Formula & Symmetry & Case & Functional & Result \\
\hline
C$_{5}$Ta$_{2}$W$_{3}$ & Cm, no. 8 & vanadium-on-tungsten substitution (site 2 of 2), 1/9 substitution & r2SCAN meta-GGA & a 5.126 Å; lattice parameter b 14.79 Å; c-axis length 2.838 Å; mean dopant–neighbour distance over the 6 closest atoms 2.197 Å; relative change in volume per atom -0.596 % \\
Al$_{3}$Ge$_{2}$Sc$_{2}$ & C2/m, no. 12 & (100) face, 14.4 Å thick layer & r2SCAN meta-GGA & WF 4.02 eV \\
N$_{3}$Ta$_{2}$V & P$\bar{6}$m2, no. 187 & neutral vanadium vacancy, cell size N$_{atoms}$ = 24 & GGA-PBEsol & mean radial displacement of the defect's first coordination shell (positive outward) 0.106 Å; maximum displacement of a host atom from its unrelaxed position 0.114 Å \\
CuV$_{5}$ & Cmmm, no. 65 & - & MACE-MPA-0 (machine-learned potential) & ΔH$_{f}$ 0.04 eV/atom \\